With DFT-PBEsol, we obtain for monoclinic AgCNS (+3% uniaxial deformation along [100], cell otherwise fixed) a direction-averaged hole mass m_h (harmonic mean) of 1.060 m0, a strain energy per atom of 1.458 meV per atom and a longitudinal stress in uniaxial tension (+) or compression (−) of 1.083 GPa. Calculations on Y5P4Sb [R-3m] (-4.5% biaxial strain in the (10-10) plane, other dimensions held) with PET-OMAD-S (machine-learned potential) yield a strain energy per atom of 65.36 meV per atom and an average of the two in-plane principal stresses (tension taken as positive) of -11.02 GPa. Calculations on HfCo4Zn2Ge [P4/mmm] with DFT-r2SCAN yield a bulk modulus B of 193 GPa. Calculations on Sc5BiSe4 [Immm] (+1% biaxial strain in the (001) plane) with SevenNet-0 (machine-learned potential) yield a mean atomic volume of 22.3 Å3/atom.